Computed values

Q: What does G₀W₀@HSE06 with spin-orbit coupling give for Ge3Te2Se [P-3m1, #164]?
A: The inversion energy by G0W0 (negative if inverted) is 0.28 eV and the margin of the class by G0W0 is 0.28 eV.

Task: estimate the G₀W₀@HSE06 with spin-orbit coupling result for MgGa2As2S4 [R-3m].
Answer: inversion energy by G0W0 (negative if inverted) 2.14 eV and margin of the class by G0W0 2.14 eV

Task: estimate the G₀W₀@HSE06 with spin-orbit coupling result for strontium boride [Pm-3m, #221].
Answer: inversion energy by G0W0 (negative if inverted) 0.84 eV and margin of the class by G0W0 0.84 eV

Q: What does G₀W₀@HSE06 with spin-orbit coupling give for Pb3MgS4 [Pm-3m]?
A: The inversion energy by G0W0 (negative if inverted) is 0.33 eV and the margin of the class by G0W0 is 0.33 eV.